## trigonal Mg2BiI in P-3m1
hybrid DFT (HSE06) results
computed minimum direct energy gap: 1.38 eV

## trigonal CsNaAg2Te2 in P-3m1
hybrid DFT (HSE06) results
computed minimum direct energy gap: 1.48 eV